Simulation summary

Calculations on orthorhombic Mg3PbSe2Te2 in No. 38 with DFT (r2SCAN) yield an εs of 11.0.
Calculations on MgPbS2 in C2/m with r2SCANh yield a calculated band gap of 1.89 eV.
Calculations on cubic MgBa3Ge2 in No. 224 with DFT-PBEsol yield an average DOS within approximately ±0.4 eV of the Fermi level of 0.684 states/eV per atom and a maximum phonon frequency at Γ (simulation cell) of 139.7 cm-1.
With hybrid DFT (HSE06), we obtain for La4PAsSb2 in P2/m (remark: without LO-TO splitting) an ω_max(Γ) of 207 cm-1.
Calculations on monoclinic CoGaK2O4 in No. 6 with r2SCAN+rVV10 yield a largest on-site spin moment of 1.708 μ_B.
With DFT (r2SCAN), we obtain for trigonal Sr2GeSe3 in No. 164 (using the Sr2SnSe3 cell parameters) a calculated band gap of 1.76 eV.
Calculations on tetragonal AuLa2CaBa in No. 123 with PET-OMAD-S (machine-learned potential) yield a V/N of 40.4 Å^3/atom.
With DFT (r2SCAN), we obtain for Sc4IrAg3 in P4/mmm an average DOS within approximately ±0.2 eV of the Fermi level of 0.728 states/eV per atom.
Calculations on BeCdZn2Te4 in P-4m2 with mBJ yield a me* of 0.18 m_0.
With DFT (r2SCAN), we obtain for Sc2InN3 in P-3m1 (remark: without LO-TO splitting) an ω_max(Γ) of 632 cm-1.
With DFT-PBEsol, we obtain for orthorhombic Zn2CuPd in No. 59 an average DOS within approximately ±0.4 eV of the Fermi level of 0.308 states/eV per atom.
Calculations on zircon-type titanium orthosilicate with hybrid DFT (HSE06) yield a calculated band gap of 4.41 eV.